DFT results

Compound & Space group & Case & Method & Result \\
\hline
NaCoPO4 & P2_1/c, monoclinic & at 300 kelvin & r2SCAN+U & intragrain lattice thermal conductivity along a for a grain size of 100 nm 1.6 W m⁻¹ K⁻¹; lattice thermal conductivity along the b axis within a single 100 nm grain 1.8 W m⁻¹ K⁻¹; κL ∥ c (within one 100 nm grain) 2.0 W m⁻¹ K⁻¹ \\
BaH2SiP4O14 & P-1, triclinic & at 600 kelvin & r2SCAN & intragrain lattice thermal conductivity along a for a grain size of 100 nm 2.5 W m⁻¹ K⁻¹ \\
Rh2(SO4)3 & R-3 & at 600 K & r2SCAN & intragrain lattice thermal conductivity along a for a grain size of 100 nm 1.4 W m⁻¹ K⁻¹; lattice thermal conductivity along the b axis within a single 100 nm grain 1.4 W m⁻¹ K⁻¹; κL ∥ c (within one 100 nm grain) 1.5 W m⁻¹ K⁻¹ \\
Ba(N3)Cl & P2_1/m, monoclinic & at 300 kelvin & r2SCAN & lattice thermal conductivity along the b axis within a single 100 nm grain 1.6 W m⁻¹ K⁻¹ \\
K2LiVO4 & C2/m, monoclinic & at 300 kelvin & r2SCAN & intragrain lattice thermal conductivity along a for a grain size of 100 nm 1.4 W m⁻¹ K⁻¹; κL ∥ c (within one 100 nm grain) 1.1 W m⁻¹ K⁻¹ \\
Na3Sc(BO3)2 & P2_1/c, monoclinic & at 300 kelvin & r2SCAN & κL ∥ c (within one 100 nm grain) 1.1 W m⁻¹ K⁻¹ \\
CuHPO4 & R-3, rhombohedral & at 300 kelvin & r2SCAN & κL ∥ c (within one 100 nm grain) 2.5 W m⁻¹ K⁻¹ \\
PdS2O7 & P2_1/c, monoclinic & at 300 kelvin & r2SCAN & intragrain lattice thermal conductivity along a for a grain size of 100 nm 2.3 W m⁻¹ K⁻¹; lattice thermal conductivity along the b axis within a single 100 nm grain 1.5 W m⁻¹ K⁻¹; κL ∥ c (within one 100 nm grain) 1.6 W m⁻¹ K⁻¹ \\
CuRhF6 & R-3, rhombohedral & at 600 kelvin & r2SCAN & intragrain lattice thermal conductivity along a for a grain size of 100 nm 3.8 W m⁻¹ K⁻¹; lattice thermal conductivity along the b axis within a single 100 nm grain 3.8 W m⁻¹ K⁻¹; κL ∥ c (within one 100 nm grain) 5.4 W m⁻¹ K⁻¹ \\
LiH2PO4 & Pna2_1, orthorhombic & at 300 kelvin & r2SCAN & intragrain lattice thermal conductivity along a for a grain size of 100 nm 2.2 W m⁻¹ K⁻¹; lattice thermal conductivity along the b axis within a single 100 nm grain 2.7 W m⁻¹ K⁻¹; κL ∥ c (within one 100 nm grain) 2.7 W m⁻¹ K⁻¹ \\
BaGa2SiO6 & C2/c, monoclinic & at 300 kelvin & r2SCAN & intragrain lattice thermal conductivity along a for a grain size of 100 nm 1.6 W m⁻¹ K⁻¹; lattice thermal conductivity along the b axis within a single 100 nm grain 0.91 W m⁻¹ K⁻¹; κL ∥ c (within one 100 nm grain) 2.6 W m⁻¹ K⁻¹ \\
α-AlPO4 & - & at 300 kelvin & r2SCAN & intragrain lattice thermal conductivity along a for a grain size of 100 nm 3.0 W m⁻¹ K⁻¹; lattice thermal conductivity along the b axis within a single 100 nm grain 3.0 W m⁻¹ K⁻¹; κL ∥ c (within one 100 nm grain) 6.1 W m⁻¹ K⁻¹ \\
Ba2(C3O3N3)(OCN) & P-1, triclinic & at 300 kelvin & r2SCAN & intragrain lattice thermal conductivity along a for a grain size of 100 nm 1.1 W m⁻¹ K⁻¹; κL ∥ c (within one 100 nm grain) 0.66 W m⁻¹ K⁻¹ \\
CaMoN3 & C2/m & at 600 K & r2SCAN & intragrain lattice thermal conductivity along a for a grain size of 100 nm 2.1 W m⁻¹ K⁻¹; lattice thermal conductivity along the b axis within a single 100 nm grain 4.1 W m⁻¹ K⁻¹; κL ∥ c (within one 100 nm grain) 2.7 W m⁻¹ K⁻¹ \\
NASICON-type KZr2(PO4)3 & - & at 300 kelvin & r2SCAN & intragrain lattice thermal conductivity along a for a grain size of 100 nm 1.5 W m⁻¹ K⁻¹; lattice thermal conductivity along the b axis within a single 100 nm grain 1.5 W m⁻¹ K⁻¹; κL ∥ c (within one 100 nm grain) 1.3 W m⁻¹ K⁻¹ \\
Li2C2 & Immm, orthorhombic & at 300 kelvin & r2SCAN & intragrain lattice thermal conductivity along a for a grain size of 100 nm 7.6 W m⁻¹ K⁻¹; lattice thermal conductivity along the b axis within a single 100 nm grain 13 W m⁻¹ K⁻¹; κL ∥ c (within one 100 nm grain) 8.3 W m⁻¹ K⁻¹ \\